Calculated properties

CoNi2Zn [P4/mmm]
functional: PBEsol+DMFT
maximum long-time d-shell magnetic moment in the paramagnetic phase: 1.189 μ_B
largest instantaneous d-shell moment m_inst: 1.715 μ_B
quasiparticle mass enhancement 1/Z: 2.674

rhombohedral AgNi₂AsO₆ [R3, no. 146], zinc at the silver position, 1 of 4 replaced
functional: PBEsol+DMFT
maximum long-time d-shell magnetic moment in the paramagnetic phase: 1.839 μ_B
largest instantaneous d-shell moment m_inst: 1.891 μ_B

Cu4MnTe2Se2 [C2]
functional: PBEsol+DMFT
maximum long-time d-shell magnetic moment in the paramagnetic phase: 3.801 μ_B
largest instantaneous d-shell moment m_inst: 3.922 μ_B

hexagonal MnAu₂Al [P6₃/mmc, no. 194], neutral missing aluminum atom, 32 atoms per supercell
functional: PBEsol+DMFT
maximum long-time d-shell magnetic moment in the paramagnetic phase: 3.953 μ_B
largest instantaneous d-shell moment m_inst: 4.027 μ_B